Within PBE+rVV10L, tetragonal Ti$_2$CdSi [P4/mmm] (remark: doubtful: it includes the strain energy of another functional's geometry) is found to have a ΔE relative to the Pmmm configuration of 29.44 meV atom⁻¹.
Within DFT (LDA), tetragonal Fe$_3$Co$_3$Pb$_2$C$_2$ [P-4m2] (remark: doubtful: it includes the strain energy of another functional's geometry) is found to have a ΔE relative to the Pmmm configuration of -4.524 meV atom⁻¹.